DFT results

## amorphous Ge30Se50Te20
r2SCAN+rVV10 results
remark: a learned potential made the glass; this method failed its lab check; its conductivities tend to be low
κAF(600 K): 0.142 W/(m K)

## a-Si0.79Al0.21O0.42N0.98
r2SCAN+rVV10 results
remark: a learned potential made the glass; this method failed its lab check; its conductivities tend to be low
κAF(100 K): 0.479 W/(m K)
κAF(150 K): 0.769 W/(m K)
κAF(200 K): 0.993 W/(m K)
κAF(250 K): 1.16 W/(m K)
κAF(400 K): 1.46 W/(m K)
κAF(500 K): 1.56 W/(m K)

## amorphous Al35Sn31In20Ga14 oxide
r2SCAN+rVV10 results
remark: a learned potential made the glass; this method failed its lab check; its conductivities tend to be low
κAF(600 K): 0.948 W/(m K)

## a-(TiO2)0.942(Nb2O5)0.058
r2SCAN+rVV10 results
remark: a learned potential made the glass; this method failed its lab check; its conductivities tend to be low
κAF(600 K): 1.35 W/(m K)

## a-(Al2O3)0.667(SiO2)0.333
r2SCAN+rVV10 results
remark: a learned potential made the glass; this method failed its lab check; its conductivities tend to be low
κAF(600 K): 1.66 W/(m K)

## a-Ag5Te25Se70 (at.%)
r2SCAN+rVV10 results
remark: a learned potential made the glass; this method failed its lab check; its conductivities tend to be low
κAF(600 K): 0.141 W/(m K)

## a-SiO2–GeO2 (86 mol% SiO2, 14 mol% GeO2)
r2SCAN+rVV10 results
remark: a learned potential made the glass; this method failed its lab check; its conductivities tend to be low
κAF(600 K): 1.02 W/(m K)

## a-(SiO2)0.599(La2O3)0.198(TiO2)0.204
r2SCAN+rVV10 results
remark: a learned potential made the glass; this method failed its lab check; its conductivities tend to be low
κAF(100 K): 0.364 W/(m K)
κAF(150 K): 0.488 W/(m K)
κAF(200 K): 0.574 W/(m K)
κAF(250 K): 0.635 W/(m K)
κAF(400 K): 0.740 W/(m K)
κAF(500 K): 0.777 W/(m K)

## a-In11Sn7S82 (at.%)
r2SCAN+rVV10 results
remark: a learned potential made the glass; this method failed its lab check; its conductivities tend to be low
κAF(600 K): 0.198 W/(m K)

## a-Ge5Te79Se16 (at.%)
r2SCAN+rVV10 results
remark: a learned potential made the glass; this method failed its lab check; its conductivities tend to be low
κAF(600 K): 0.135 W/(m K)

## a-Ge20Te38S42 (at.%)
r2SCAN+rVV10 results
remark: a learned potential made the glass; the alloy has partly unmixed; this method failed its lab check; its conductivities tend to be low
κAF(100 K): 0.123 W/(m K)
κAF(150 K): 0.133 W/(m K)
κAF(200 K): 0.138 W/(m K)
κAF(250 K): 0.140 W/(m K)
κAF(400 K): 0.144 W/(m K)
κAF(500 K): 0.145 W/(m K)

## amorphous In42Sn27Ge18Si13 oxide
r2SCAN+rVV10 results
remark: a learned potential made the glass; this method failed its lab check; its conductivities tend to be low
κAF(600 K): 0.783 W/(m K)

## amorphous Si80Mg20 oxynitride with 16% N
r2SCAN+rVV10 results
remark: a learned potential made the glass; this method failed its lab check; its conductivities tend to be low
κAF(600 K): 1.24 W/(m K)

## a-Si92H8 (density 2.391 g/cm³)
r2SCAN+rVV10 results
remark: a learned potential made the glass; this method failed its lab check; its conductivities tend to be low
κAF(600 K): 0.782 W/(m K)

## amorphous Al57Hf43 oxynitride with 5% N
r2SCAN+rVV10 results
remark: a learned potential made the glass; this method failed its lab check; its conductivities tend to be low
κAF(100 K): 0.360 W/(m K)
κAF(150 K): 0.543 W/(m K)
κAF(200 K): 0.694 W/(m K)
κAF(250 K): 0.810 W/(m K)
κAF(400 K): 1.01 W/(m K)
κAF(500 K): 1.07 W/(m K)

## a-(Al2O3)0.488(SiO2)0.374(Ta2O5)0.138
r2SCAN+rVV10 results
remark: a learned potential made the glass; this method failed its lab check; its conductivities tend to be low
κAF(600 K): 1.14 W/(m K)